r2SCAN predicts that Ga$_{2}$AlPSb$_{2}$ (#119) (on the lattice of Ga2AlPAs2) has a mean NN distance of 2.396 Å and an average distance from the Sb site to its 4 nearest neighbors of 2.490 Å.